Simulation summary

Hg3ZnSe2S2 (Pm) / DFT (PBEsol) / density: 7.236 g/cm³ / mean distance to the nearest neighbour: 2.469 Å / lattice constant a: 7.205 Å / lattice constant b: 4.155 Å / lattice constant c: 7.239 Å / β of the conventional cell: 109.7 °